First-principles data

[r²SCAN] Tl₄AgGaTe₄ [P4̄2m]: elastic shear modulus = 3 GPa, Young modulus = 9 GPa
[r²SCAN] L12 VNi₃: bulk elastic modulus = 224 GPa
[GGA-PBEsol] Li3Nb7Pd2 [P4/mmm]: logarithmic average phonon frequency ω_log = 14.7 meV, defect-free London length λ_L = 56 nm, superconducting coherence length in the clean limit = 107 nm, spread of SC gap Δ(k) over the FS = 67 %, λ⟨ω²⟩ = 226 meV²
[r²SCAN] MnTi₄(PO₄)₆ [R3̄]: calculated E_g = 2.3 eV
[r²SCAN] MgV₂F₆ [C2/m]: magnetic moment per atom = 0.0 Bohr magnetons per atom
[G0W0 with spin-orbit coupling] Zn2BeSe2Br2 [P-4m2]: calculated E_g = 4.7 eV
[r2SCAN+rVV10, for the best-conducting or the mean polarisation] KBa₂Ag₃Te₆ [Pmmn]: ħω_p of the lowest plasmon (most conductive polarisation or polarisation average) = 1.97 eV
[r2SCAN+U] NiAu₃O₆ [P3₁21]: ρ_calc = 7.41 g/cc, E_compound − E_competing phases = 46 meV atom⁻¹